## Mg2Zn3SeS4 (space group I-4m2), at 600 K
r2SCAN results
phonon frequency below which 50% of the heat is carried for a grain size of 100 nm: 65 cm-1
phonon frequency below which 90% of the heat is carried for a grain size of 100 nm: 133 cm-1

## NaLiNiPO4F (space group P21/c), at 300 K
r2SCAN+U results
phonon frequency below which 50% of the heat is carried for a grain size of 100 nm: 74 cm-1
phonon frequency below which 90% of the heat is carried for a grain size of 100 nm: 216 cm-1

## MoTiCu6Se8 (space group P-42m), at 300 K
r2SCAN results
phonon frequency below which 50% of the heat is carried for a grain size of 100 nm: 46 cm-1
phonon frequency below which 90% of the heat is carried for a grain size of 100 nm: 79 cm-1

## VCa2O3 (space group Immm), at 600 K
r2SCAN+U results
phonon frequency below which 50% of the heat is carried for a grain size of 100 nm: 144 cm-1
phonon frequency below which 90% of the heat is carried for a grain size of 100 nm: 294 cm-1

## KGeON (space group Pca21), at 600 K
r2SCAN results
phonon frequency below which 50% of the heat is carried for a grain size of 100 nm: 70 cm-1
phonon frequency below which 90% of the heat is carried for a grain size of 100 nm: 390 cm-1

## RhSbP (space group P21/c), at 300 K
r2SCAN results
phonon frequency below which 50% of the heat is carried for a grain size of 100 nm: 91 cm-1
phonon frequency below which 90% of the heat is carried for a grain size of 100 nm: 168 cm-1

## sodium iodate (space group Pnma), at 300 K
r2SCAN results
phonon frequency below which 50% of the heat is carried for a grain size of 100 nm: 58 cm-1
phonon frequency below which 90% of the heat is carried for a grain size of 100 nm: 187 cm-1

## CuGeS3 (space group P21/m), at 300 K
r2SCAN+rVV10 results
phonon frequency below which 50% of the heat is carried for a grain size of 100 nm: 77 cm-1
phonon frequency below which 90% of the heat is carried for a grain size of 100 nm: 145 cm-1

## CeLi8O6 (space group R-3), at 300 K
r2SCAN results
phonon frequency below which 50% of the heat is carried for a grain size of 100 nm: 73 cm-1
phonon frequency below which 90% of the heat is carried for a grain size of 100 nm: 223 cm-1

## Zr2La2O5S2 (space group I4/mmm), at 300 K
r2SCAN results
phonon frequency below which 50% of the heat is carried for a grain size of 100 nm: 81 cm-1
phonon frequency below which 90% of the heat is carried for a grain size of 100 nm: 297 cm-1

## magnesium cobalt hydride (space group P4/nmm), at 300 K
r2SCAN results
phonon frequency below which 50% of the heat is carried for a grain size of 100 nm: 130 cm-1
phonon frequency below which 90% of the heat is carried for a grain size of 100 nm: 218 cm-1

## yttrium heptatantalate (space group P-6c2), at 300 K
r2SCAN results
phonon frequency below which 50% of the heat is carried for a grain size of 100 nm: 63 cm-1
phonon frequency below which 90% of the heat is carried for a grain size of 100 nm: 314 cm-1